Compound, Space group, Case, Theory, Result
tetragonal Ta₄WCr(110), "P4/mmm, no. 123", thickness t = 9.0 Å, DFT-PBEsol, D(E) averaged from about 0.2 eV below to about 0.2 eV above EF 0.980 states/eV per atom
TaW2MoSe8, P-6m2, "neutral Se vacancy (site 1 of 4), 36-atom cell", GFN1-xTB (tight binding), D(E) averaged from about 0.4 eV below to about 0.4 eV above EF 0.338 states/eV per atom